First-principles data

| crystal | space group | method | theoretical energy band gap [eV] |
|---|---|---|---|
| ZrSn2O6 | P42/mnm | HSE06 hybrid DFT | 4.26 |
| RuIrBe2GaGe | P4mm | HSE06 hybrid DFT | 0.00 |
| orthorhombic AgAu$_4$I$_4$Cl | I2$_1$2$_1$2$_1$, No. 24 | HSEsol | 2.57 |
| cubic Sr$_3$PbS$_4$ | Pm$\bar{3}$m, No. 221 | HSE06 hybrid DFT | 1.91 |